First-principles data

Cd3Mg2S2Se3 (No. 8) | DFT (PBEsol) | electron effective mass m* 0.14 mₑ
ScSbS3 (No. 11) | rev-vdW-DF2 | electron effective mass m* 0.81 mₑ